Calculated properties

With r2SCAN, we obtain for CsPaF6 in R-3 an average volume per atom of 19 Å^3/atom.
Calculations on monoclinic AgS2 in #9 with r2SCAN yield a ΔE_f of 0.0 eV/atom.
Calculations on cubic LuAuSn in #216 with BEEF-vdW yield a ΔE_f of -0.7 eV/atom.
With PBE, from the optical spectrum, we obtain for hexagonal ordered Ba0.5Sr0.5Mg2 in #186 (wavelength: 633, thickness: 10) an intraband plasma energy ħω_p of 3.00 eV.
With PBEsol, we obtain for orthorhombic UZr2C3 in #71 a ρ_el-ph (T = 300 K, lowest-resistivity direction) of 9.76 micro-ohm cm, a ratio of the largest to the smallest principal resistivity of 1.97, a phonon-limited electrical resistivity at 77 K from the Ziman formula of 0.85 micro-ohm cm, a phonon-limited TCR at 300 K of 0.469 % per K, a Drude transport lifetime τ_tr at T = 300 K of 23.0 fs and a plasma frequency (PBEsol) of 3.98 eV.
With r2SCAN, we obtain for rhombohedral Na5CaO2 in #166 a net magnetic moment μ of 0.0 μB/atom.
Calculations on hexagonal ordered Ge0.5Si0.5 in #186 with r2SCAN yield a ΔE_f of 0.0 eV/atom.
With r2SCAN, we obtain for monoclinic Pr4O5Se in #8 a static dielectric constant of 28.
With strained cells' levels (r2SCAN, without spin-orbit coupling), we obtain for rock-salt CaO (temperature: 300, bands: hse06, carriers: holes, doping: 19) a DP constant for holes of 3.0 eV.
Calculations on CaHI in P4/nmm with r2SCAN+rVV10, without spin-orbit coupling, averaged at 300 K yield a direction-averaged hole mass of 0.74 m_0.
Calculations on trigonal Co2TeO6 in #162 with r2SCAN+U yield a calculated density of 6.78 g/cm³ and a formation energy ΔE_cp relative to the most competing phases of 64 meV atom⁻¹.
With r2SCAN, we obtain for monoclinic SrSb2SeF in #12 a Q_LSP (−ε′/ε″) at 633 nm of 0.46, a R at 633 nm of 55 % and a visible light transmittance of a film 10 nm thick of 55 %.